{"formula": "ordered Hg0.25Zn0.75S0.5Se0.5", "sg": "P3m1", "xc": "PBE+D4", "remark": "without LO-TO splitting", "highest phonon wavenumber at q = 0 (without LO–TO splitting) [1/cm]": 325}
{"formula": "CsRbSnI6", "sg": "F-43m", "xc": "PBE", "remark": "without LO-TO splitting", "highest phonon wavenumber at q = 0 (without LO–TO splitting) [1/cm]": 151}
{"formula": "Mn2PCl", "sg": "P4mm", "case": "on the lattice of Mn2AsCl", "xc": "rev-vdW-DF2", "remark": "doubtful", "electronic density of states near the Fermi level (within about 0.4 eV) [states/eV per atom]": 0.420}
{"formula": "SrPbZrTiO6", "sg": "Pmm2", "case": "-1.5% uniaxial strain along [001]", "xc": "PET-MAD-S 1.6 (machine-learned potential)", "average volume per atom [Å³/atom]": 13.4}
{"formula": "Sr2ZrSnO6", "sg": "P4/mmm", "case": "at 9 GPa", "xc": "PBE", "average volume per atom [Å³/atom]": 13.5}
{"formula": "CoPtPdNi", "sg": "Cmmm", "xc": "PET-OMat-S (machine-learned potential)", "remark": "without LO-TO splitting", "highest phonon wavenumber at q = 0 (without LO–TO splitting) [1/cm]": 233}
{"formula": "ZnZrF6", "sg": "Fm-3m", "xc": "PBE+U", "Voigt–Reuss–Hill shear modulus [GPa]": 30.91, "Hill-averaged Young's modulus [GPa]": 83.19, "elastic stiffness constant C11 [GPa]": 201.0, "elastic stiffness constant C12 [GPa]": 34.10, "elastic stiffness constant C44 [GPa]": 13.52}
{"formula": "zinc-blende boron phosphide", "case": "+1.2% biaxial strain in the (110) plane", "xc": "PBE0", "theoretical E_gap [eV]": 2.54, "lab value": "unstrained BP (F-43m): band gap 2.0 eV (298 K)"}